{"formula": "Pt3SSe4Te", "sg": "P3", "case": "Te_Se^{×} defect (site 2 of 2), 27-atom cell", "xc": "r2SCAN+rVV10", "density of states within about 0.4 eV of the Fermi level [states/eV per atom]": 0.239}
{"formula": "Sb4S2SeTe3", "sg": "Cm", "case": "sheet, 2 layers", "xc": "rVV10", "mean distance to the nearest neighbour [Å]": 2.844, "height between the outermost atoms [Å]": 17.15, "mean spacing of the layers [Å]": 9.874}
{"formula": "Pt5Ti3", "sg": "P4/mmm", "xc": "r2SCAN", "density of states within about 0.2 eV of the Fermi level [states/eV per atom]": 0.478}
{"formula": "AtPoRh", "sg": "C2/m", "case": "2D slab, 3 layers", "xc": "HSE06+D3(BJ)", "ionization potential [eV]": 4.6}
{"formula": "BiNbO4", "sg": "C2/c", "case": "(010) surface, 5.6 Å film", "xc": "MS1", "ionization potential [eV]": 7.7}
{"formula": "IrLa", "sg": "P6_3/mmc", "case": "(10-10) slab, 15.4 Å film", "xc": "HSE06", "work function [eV]": 2.1}
{"formula": "TaNbInC", "sg": "P-6m2", "case": "neutral Ta interstitial, 32-atom cell, from the pure elements", "xc": "HSE06", "remark": "doubtful: it includes the strain energy of another functional's geometry", "defect formation energy [eV]": 6.8}
{"formula": "Nb7Rh6", "sg": "R-3m", "case": "(10-11) slab, 13.3 Å film", "xc": "EV93", "computed band gap [eV]": 0.0}
{"formula": "Ni2Rh5", "sg": "I4/mmm", "xc": "PBEsol", "density of states within about 0.4 eV of the Fermi level [states/eV per atom]": 1.551, "spin polarisation near the Fermi level [%]": -9.07, "largest spin moment on one atom [μB]": 0.403}
{"formula": "CaCuTe3Y", "sg": "P2_1/m", "xc": "HSE06", "shortest distance between two atoms [Å]": 2.681}
{"formula": "Cd2SeTe", "sg": "Pmn2_1", "case": "(010) slab, 8.9 Å film", "xc": "TPSS", "remark": "doubtful: it includes the strain energy of another functional's geometry", "surface energy [J/m²]": 0.2}
{"formula": "AlGa2Pt4Y", "sg": "R-3m", "case": "Pd_Pt defect (4-fold site), 1 in 16", "xc": "PET-OMAD-S (machine-learned potential)", "substitution energy [eV]": 0.3}